With ωB97M-V/SMD//B3LYP-D4 with no outer waters, we obtain for [Ga(C7H5O2)(H2O)5]²⁺(aq) (octahedral, singlet, ligand bound by 1 carboxyl O; ligand, in any protonation state: benzoate) a Ga-O(carboxyl) bond order (Wiberg) of 0.49, a minimum gallium–water Wiberg bond index of 0.38 and a highest WBI among the Ga–H2O bonds of 0.42.